## hydroxylated α-Al2O3(0001) surface with 15.3 bridging OH groups per nm², intact adsorbed InMe3, surface coverage 0.73 nm⁻²
r²SCAN on r²SCAN+rVV10 geometries results
adsorbate-induced vacuum level shift relative to the adsorbate-free surface: 0.49 eV